Calculated properties

At the DFT (PBEsol) level, cubic AlP ((001)-plane biaxial strain: -1.2%) shows a mass density of 2.384 g/cc, an average nearest-neighbour interatomic distance of 2.358 Å, a distance from phosphorus to the closest atom in its first coordination shell of 2.358 Å, a maximum distance from P to its first-shell neighbors of 2.358 Å and a relative change in the (001) interplanar spacing of 1.218 %. In the lab, unstrained AlP (cubic, F-43m) shows a density of 2.4 g/cm³ (300 K).
At the PW91 level, WMoB in P3m1 (in the WMoC lattice) shows a density of states N(E) averaged over approximately EF ± 0.2 eV of 0.386 states/eV per atom and an average electron speed at the Fermi level of 5.919 10⁵ m/s.
At the DFT-LDA level, TiSiC2 in P-4m2 ((110)-plane biaxial strain: -3%) (remark: doubtful: the gap is so narrow that the bands may be crossed or inverted) shows a calculated Eg of 0.13 eV.
At the DFT (PBEsol) level, Co3OsAl4 in Im-3m shows a K0 of 208 GPa.